First-principles data

crystal	case	functional	remark	electronic energy of the reactant complex relative to the separated reactants [kJ/mol]	electronic energy of the first transition state relative to the separated reactants (Ga-F forms) [kJ/mol]	electronic energy of the intermediate relative to the separated reactants (with the bond whole and a new group other than water on the metal) [kJ/mol]	electronic energy of the second transition state relative to the separated reactants (Ga-N breaks and H transfer) [kJ/mol]	electronic energy of the product complex relative to the separated reactants [kJ/mol]
the aqueous cleavage of the Ga-N bond of Ga(OH)F(H2O)-NHGa(OH)2(H2O) (a cluster model of GaN) by HF with H3O⁺	3 further explicit waters, etchant at 1 mol/L, its parts already together, a path on which the metal first binds the new group	ωB97M-V/SMD//B3LYP-D4	this method missed its lab check; includes the metal's uptake of water; the metal may hold too few waters; forms with a further bridge, which can be much lower, were left out	-133.9	-120.2	-151.0	-79.6	-186.2